{"formula": "cesium zinc gallium selenide (CsZn2GaSe4)", "sg": "I222", "xc": "PET-OMAD-S (machine-learned potential)", "formation energy from the elements [eV per atom]": -0.6}